Calculated properties

Task: estimate the r2SCAN+rVV10 with HSE06 band edges result for Te_Sb in RbSb2 [C2/m] (Wyckoff site 4i, x = 0.43, y = 0, z = 0.18).
Answer: transition level above valence band (+1/0) 0.28 eV, transition level below conduction band (+1/0) 0.60 eV, transition level above valence band (0/-1) 0.45 eV and transition level below conduction band (0/-1) 0.43 eV

Task: estimate the r2SCAN result for the (110) face of Ag2CdGeS4 [Pna21] (CdGeS2-terminated, with AgCdS beneath).
Answer: surface energy 0.46 J/m²